First-principles data

ordered TiGe0.5Si0.5 (P4/mmm), P = 8 GPa | revTPSS | density of states within about 0.2 eV of the Fermi level 0.544 states/eV per atom
RhPtCu6 intermetallic (P-6m2) | PBE | density of states within about 0.2 eV of the Fermi level 0.590 states/eV per atom
Nb2MnSi6 (C222), +3% biaxial strain in the (001) plane, other dimensions held | PBE | density of states within about 0.2 eV of the Fermi level 0.254 states/eV per atom | spin polarisation near the Fermi level -44.73 % | largest spin moment on one atom 1.229 μB | energy relative to the unstrained cell 27.53 meV/atom | mean in-plane stress, positive in tension 10.01 GPa
molybdenum nitride (MoN) (P63/mmc), under uniaxial strain of +0.8% in the [0001] direction | r2SCAN (remark: doubtful: the average over energy may be far from the value at the Fermi level itself, and can even change the other way) | density of states within about 0.2 eV of the Fermi level 0.363 states/eV per atom
tungsten palladium silicide (W3Pd2Si4) (C2/m) | PBEsol | density of states within about 0.2 eV of the Fermi level 0.578 states/eV per atom
V2W2CN3 (Pmm2), (001) plane strained biaxially by +1% | optB88-vdW | density of states within about 0.2 eV of the Fermi level 0.317 states/eV per atom | energy relative to the unstrained cell 4.568 meV/atom | mean in-plane stress, positive in tension 7.592 GPa
FeNiP2Cl2 (Pm), P = 6 GPa | LDA | density of states within about 0.2 eV of the Fermi level 0.520 states/eV per atom
lanthanum telluride (LaTe3) (Cmcm) | PBE+D3(BJ) | density of states within about 0.2 eV of the Fermi level 0.247 states/eV per atom
SnSeTe, atomically thin sheet, same cell size and shape as WSeTe | PBE (remark: doubtful) | density of states within about 0.2 eV of the Fermi level 0.479 states/eV per atom
manganese nickel silver phosphide (Mn3Ni2AgP3) (Amm2), (001) plane strained biaxially by -0.8% | LDA | density of states within about 0.2 eV of the Fermi level 0.626 states/eV per atom | spin polarisation near the Fermi level -38.33 % | largest spin moment on one atom 2.002 μB
ZrSiCSn (Pmn21), same cell size and shape as GeSiCSn | r2SCAN | density of states within about 0.2 eV of the Fermi level 0.405 states/eV per atom
mercury bismuth bromide (Hg2BiBr) (R-3m), P = 6 GPa | LDA (VWN)+SOC | density of states within about 0.2 eV of the Fermi level 0.473 states/eV per atom | mean Fermi velocity 5.769 10⁵ m/s